{"compound": "monoclinic Al2Ga6N5P3", "space_group": "Cm", "method": "GGA-PBEsol", "average DOS within approximately ±0.4 eV of the Fermi level [states/eV per atom]": 0.040}
{"compound": "trigonal C5Mo2Si2Ti", "space_group": "P3m1", "method": "r2SCAN+SOC", "average DOS within approximately ±0.4 eV of the Fermi level [states/eV per atom]": 0.476}
{"compound": "monoclinic Hf3ScTe8", "space_group": "C2/m", "method": "HSE06+D3(BJ)", "average DOS within approximately ±0.4 eV of the Fermi level [states/eV per atom]": 0.216}
{"compound": "tetragonal Al3V2", "space_group": "P4/m", "system": "Cd_Al (next to 6 Al and 6 V), 1 in every 18 substituted", "method": "mBEEF", "average DOS within approximately ±0.4 eV of the Fermi level [states/eV per atom]": 0.635}
{"compound": "monoclinic CGe5Si4", "space_group": "Cm", "system": "Si_i (q = 0), supercell size: 30 atoms", "method": "HSE06", "average DOS within approximately ±0.4 eV of the Fermi level [states/eV per atom]": 0.076}
{"compound": "hexagonal C2InSeZr4", "space_group": "P-6m2", "system": "Sn_Zr (site 2 of 2), 1 in every 16 substituted", "method": "r2SCAN+SOC", "average DOS within approximately ±0.4 eV of the Fermi level [states/eV per atom]": 0.296}
{"compound": "Co5Ag3", "space_group": "P3m1", "system": "Zn substituting for Co (site 5 of 5), 20% Zn", "method": "r2SCAN+SOC", "average DOS within approximately ±0.4 eV of the Fermi level [states/eV per atom]": 0.690, "total magnetic moment per cell [μ_B]": 7.362, "maximum local spin moment [μ_B]": 1.953, "largest magnitude of the atomic orbital moment μ_L [μ_B]": 0.110}
{"compound": "VW3N4", "space_group": "Pmm2", "system": "neutral W vacancy (site 2 of 3), 32-atom cell", "method": "GGA-PBEsol", "average DOS within approximately ±0.4 eV of the Fermi level [states/eV per atom]": 0.397}